First-principles data

low-density amorphous InGaZnO₄ (5.53 g/cm³), In atom (bonded to 4 O; 2.92 Å from the defect) at an O vacancy (charge 0; the missing O was bonded to 3 In and 1 Zn; nearest metals In at 1.7 Å, Zn at 2.0 Å, In at 2.5 Å, In at 2.9 Å and In at 2.9 Å); r2SCAN (remark: not checked against measurements; a learned potential made the glass; with the core hole its sign may differ); initial-state In 1s core-level shift (CLS) from the mean In binding energy in the defect-free film 0.25 eV; initial-state ΔBE(In 1s) vs. the same atom without the defect 0.28 eV